We ran HSE on Al4SiO4 (Cmc21) and found that its theoretical band gap is 3.80 eV. We ran r²SCAN+rVV10 on Rb4CuCl5 (C2/m, No. 12) and found that its density is 2.82 g/cm³ and its cohesive energy is 3.30 eV/atom. We ran r²SCAN+rVV10 on Tl3AlSe4 (I-42m, No. 121) and found that its magnetic moment is 0.00 μB per atom. When a RhCu2Be2(001) slab (P2/m, No. 10) is calculated with PET-MAD (on structures that it relaxed, not DFT), the barrier to splitting gaseous N2 by a learned potential, which relaxed the structures is 1.13 eV and the barrier to splitting adsorbed N2 by a learned potential, which relaxed the structures is 1.39 eV. We ran our DFT code (r²SCAN, Freysoldt) on threefold F in HfO2, 2 nm on 1 nm of SiO2 with a dipole of +0.4 V and found that its binding energy is 0.000 eV, its log10 of the threshold drift in mV is -0.934, its log10 of the gate leakage in A/cm² is -2.36 and its log10 of the telegraph noise in µV is 1.86. We ran VASP (PBEsol with hybrid band edges) on GaAs with 10^18.5 zinc dopant atoms per cubic centimetre, synthesized at 1000 °C with the anion share set to 0 (remark: in holes, at the solubility limit) and found that its log10 of the doping limit per cm³ is 19.62. We ran our DFT code (r²SCAN) on CuGaSe2 with 10^18.5 sodium dopant atoms per cubic centimetre, synthesized at 600 °C with the anion share set to 0.7 and the copper share to 0.6 and found that its log10 of the solubility per cm³ is 18.76 and its supersaturation is -0.0453 eV. We ran RPBE on a HoRuSi(101) slab (Pnma, No. 62) and found that its barrier to splitting adsorbed N2 in RPBE is 1.28 eV, its barrier to splitting gaseous N2 in RPBE is 0.48 eV, its energy of N2's fragments side by side in RPBE is -0.80 eV, its transition-state energy for splitting N2 in RPBE is 0.48 eV and its adsorption energy of whole N2 in RPBE is -0.80 eV. When La3Fe4Si4 (I4/mmm, No. 139) is calculated with r²SCAN, the volume is 19.1 Å³ per atom. When Tl2Cu2SiO4 (C2/c, No. 15) is calculated with r²SCAN+rVV10, the volume is 17.0 Å³ per atom. We ran r²SCAN on a WNiP(210) slab (Pnma, No. 62) (nonmagnetic calculation) and found that its surface energy is 1.37 J/m². When HfSnO4 (Pmn21, No. 31) is calculated with r²SCAN+rVV10, the electron effective mass is 0.40 electron masses. When WSe2 with 10% WS2, doped with 10^20.7 cm⁻³ Nb, grown at 1100 °C with anion share 0.8 is calculated with HSE06 with charged-cell correction, the acceptor level is 0.143 eV. We ran r²SCAN on ThRe2B2 (Fddd, No. 70) and found that its density is 13.40 g/cm³, its energy above competing phases is 60 meV/atom, its cohesive energy is 6.94 eV/atom and its states at Fermi level is 0.64 per eV per atom. When an YZrOs4(10-10) slab (P-3m1, No. 164) is calculated with GGA-PBE, the work function is 3.54 eV. In experiments on ZrN (Fm-3m), the formation enthalpy is -365.3 kJ/mol (298.15 K). We ran r²SCAN+rVV10 on rock-salt zirconium(III) nitride (Fm-3m, No. 225) and found that its formation energy is -2.02 eV per atom. We ran Quantum ESPRESSO (PBE, equivalent core) on H–Si(O)–NH–Si(O)–F dimers at −1% strain and found that its N 1s shift is -0.10 eV. We ran r²SCAN on Eu2O2I (I4/mmm, No. 139) (remark: the magnetic order is undecided) and found that its magnetic moment is 2.60 μB per atom. When SiC: 4H-SiC with 1 C, 1 O and 1 P added, in charge state −1, structure b5e0f6 is calculated with our DFT code (PBEsol), the energy from the start is -0.25 eV. When Ir7Al (P4/mmm, No. 123) is calculated with r²SCAN, the density is 20.22 g/cm³, the energy above competing phases is 72 meV/atom, the cohesive energy is 6.87 eV/atom and the states at Fermi level is 0.75 per eV per atom. We ran VASP (HSE06 on PBE+U geometries) on Al17Ga19N36 containing calcium as an impurity and found that its level above the valence edge is 1.019 eV, its barrier to hole capture is 0.125 eV, its log10 of the hole capture coefficient is -6.76 cm³/s and its DLTS peak temperature is 462 K. We ran r²SCAN+rVV10 on KRu2P2 (I4/mmm, No. 139) and found that its magnetic moment is 0.00 μB per atom. When K2Sn2S5 (C2/c, No. 15) is calculated with r²SCAN+rVV10, the magnetic moment is 0.00 μB per atom. When Sc3Co2In4 (P-6, No. 174) is calculated with r²SCAN, the density is 6.86 g/cm³, the energy above competing phases is 14 meV/atom, the cohesive energy is 3.86 eV/atom and the states at Fermi level is 0.43 per eV per atom.